Task: estimate the DFT (r2SCAN) result for Ta3TiRu4 (Im-3m).
Answer: density 13.36 g/cm³, mean distance to the nearest neighbour 2.718 Å, lattice constant a 6.277 Å, mean distance from Ti to its 8 nearest neighbours 2.718 Å and mean distance from Ta to its 8 nearest neighbours 2.718 Å

Q: What does DFT (r2SCAN) give for Zn2Cu2Ca (I4/mmm)?
A: The density of states within about 0.2 eV of the Fermi level is 0.441 states/eV per atom.

Q: What does DFT (PBEsol) give for Sr2RhGa (R3m) (remark: without LO-TO splitting)?
A: The highest zone-center phonon is 222 cm-1.

Task: estimate the DFT (LDA) result for a two-dimensional crystal of NbTlOBr4 (C2) (layer count 2).
Answer: electron affinity 5.73 eV

Task: estimate the vdW-DF-cx result for the (0001) surface of Au3Cu3Ga (P63/m) (11.2 Å film) (remark: doubtful: it includes the strain energy of another functional's geometry).
Answer: surface energy 1.46 J/m2

Q: What does BLYP give for Ag3Co4Ir (P3m1)?
A: The density of states within about 0.2 eV of the Fermi level is 0.798 states/eV per atom, the spin polarisation near the Fermi level is -35.88 % and the largest spin moment on one atom is 1.713 μB.

Q: What does vdW-DF2 give for AlCdCuS3(010) surface (Cm) (5.7 Å thin film)?
A: The ionization potential is 5.32 eV.

Q: What does DFT (LDA) give for RhW(100) surface (Pmma) (8.8 Å thin film) (remark: doubtful: it includes the strain energy of another functional's geometry)?
A: The surface energy is 2.94 J/m2.

Task: estimate the DFT (PBEsol) result for the (110) surface of ScNi2Sb (Fm-3m) (4.4 Å film).
Answer: work function 3.70 eV

Task: estimate the r²SCAN+SOC result for the (001) surface of Ca2BiF (P21/c) (6.9 Å film).
Answer: calculated smallest direct gap 1.046 eV

Q: What does DFT (LDA) give for SnTiCo2Cu2Se8 (C2/m) (remark: doubtful: it includes the strain energy of another functional's geometry)?
A: The formation energy is -0.44 eV/atom.

Q: What does hybrid DFT (HSE06) give for Ge2Si (P2/m)?
A: The shortest distance between two atoms other than H is 2.357 Å.

Q: What does DFT (PBEsol) give for BaSiSe3 (C2/m)?
A: The bulk modulus is 29 GPa.

Task: estimate the DFT (r2SCAN) result for InHf4N3 (P63/mmc).
Answer: lattice constant a 3.209 Å and lattice constant c 25.36 Å

Q: What does HISS give for Bi substituting for Ti in SnB2TiO6 (R-3) (1 in 4) (remark: doubtful: the cells may differ in a second way, such as a distortion that only some of them made, so their differences needn't come from the stated change)?
A: The calculated widest gap near the Fermi level is 2.054 eV and the calculated gap between filled and empty levels is 2.054 eV.

Task: estimate the DFT (PBEsol) result for a neutral vacancy on the Si sublattice (V_Si) (next to 3 C) in Si4C3Ge (Pmc21) (32-atom host supercell, chemical potentials taken from the elemental phases).
Answer: formation energy 3.31 eV

Task: estimate the hybrid DFT (HSE06) result for InSrBa2 (I-4).
Answer: density of states within about 0.4 eV of the Fermi level 0.974 states/eV per atom

Q: What does DFT (LDA) give for Re at the Ti position (Re_Ti) in AlB2-type titanium diboride (1 out of 8) (remark: doubtful: it includes the strain energy of another functional's geometry)?
A: The substitution energy is 3.15 eV.

Task: estimate the hybrid DFT (HSE06) result for a neutral vacancy on the S sublattice (V_S) in Bi2Sc2Sr2S (I4/mmm) (35-atom host supercell, chemical potentials taken from the elemental phases) (remark: doubtful: it includes the strain energy of another functional's geometry).
Answer: formation energy 3.72 eV

Task: estimate the DFT (PBEsol) result for Mn at the Ru position (Mn_Ru) (site 3 of 4) in Ru7Ba2O18 (P-1) (1 out of 7) (remark: doubtful).
Answer: density of states within about 0.4 eV of the Fermi level 0.598 states/eV per atom, spin polarisation near the Fermi level 4.11 %, net spin moment of the cell 0.503 μB and largest spin moment on one atom 1.887 μB

Q: What does vdW-DF3-opt2 give for Rb substituting for Ba (14-fold site) in Ba5Au2Bi (Fmmm) (1 in 20) (remark: doubtful: it includes the strain energy of another functional's geometry)?
A: The substitution energy is 0.50 eV.

Q: What does hybrid DFT (HSE06) give for a neutral vacancy on the Cu sublattice (V_Cu) in CdCuCsSe2 (C2/m) (periodic cell with 30 atoms)?
A: The calculated widest gap near the Fermi level is 2.405 eV, the calculated gap between filled and empty levels is 0.000 eV, the net spin moment of the cell is 1 μB and the largest spin moment on one atom is 0.148 μB.

Q: What does DFT (r2SCAN) give for Rh6MnW (P4/mmm)?
A: The lattice constant a is 5.413 Å, the lattice constant c is 3.821 Å, the density is 12.70 g/cm³, the mean distance to the nearest neighbour is 2.686 Å and the mean distance from W to its 12 nearest neighbours is 2.693 Å.

Task: estimate the SevenNet-0 (machine-learned potential) result for a neutral Cu-on-Ru antisite in RuCu2O5 (C2/m) (32-atom cell, from the pure elements).
Answer: formation energy 3.13 eV